1. ordered Zr0.75Ti0.25O2 (space group #38): SevenNet-0 (machine-learned potential) formation energy -3.21 eV per atom
2. ordered Cd0.2Mg0.8S0.6Se0.4 (space group #160): LDA volume 24.1 Å³ per atom
3. HfSi5C6 (space group #156): SevenNet-l3i5+D3(BJ) (machine-learned potential) volume 11.1 Å³ per atom
4. ordered Hf0.5Zr0.5N (space group #187), under uniaxial strain of -2% in the [0001] direction: PET-MAD-S 1.6 (machine-learned potential) energy relative to the unstrained cell 6.865 meV/atom, uniaxial stress, positive in tension -9.513 GPa
5. HfTaGe2 (space group #123): MACE-MPA-0 (machine-learned potential) bulk modulus 132 GPa
6. Cu2ZnHfS4 (space group #82): PET-OMAD-S (machine-learned potential) (remark: without LO-TO splitting) highest zone-center phonon frequency 373 cm⁻¹
7. Ba2CaMoO6 (space group #225), (001)-plane biaxial strain: +3%: HSE06@PBE calculated band gap 3.73 eV
8. zinc blende gallium(III) arsenide: TASK mean electron effective mass 0.08 electron masses [experiment: electron mass 0.068 m_e (zincblende, 300 K)]
9. hafnium orthosilicate (space group #65): WC calculated smallest direct gap 1.778 eV
10. ordered InP0.25As0.75 (space group #160): GGA-PBE bulk modulus 51 GPa
11. MoReS4 (space group #164), under 4 GPa pressure: r²SCAN calculated band gap 0.00 eV
12. KTaS3 (space group #160), under 4 GPa pressure: PBE0 calculated band gap 1.52 eV
13. Ba3Al2Pb2 (space group #71): MS2 (remark: doubtful: it includes the strain energy of another functional's geometry) formation energy -0.50 eV per atom
14. TiSi6C7 (space group R3m), +1.5% uniaxial strain along [0001]: GGA-PBEsol calculated band gap 0.71 eV
15. Mo3Cr3Si2 (space group #155): GGA-PBEsol lattice constant a 6.627 Å, lattice constant c 8.106 Å, density 8.079 g/cm³, mean distance to the nearest neighbour 2.399 Å, shortest distance from Cr to its first shell of neighbours 2.342 Å, longest distance from Cr to its first shell of neighbours 2.881 Å
16. ordered W0.5Mo0.5S1.5Se0.5 (space group #156), under uniaxial strain of -1.5% in the [1-100] direction: GFN1-xTB (tight binding) hole mass (harmonic mean over directions) 0.808 m_e, energy relative to the unstrained cell 2.119 meV/atom, uniaxial stress, positive in tension -2.574 GPa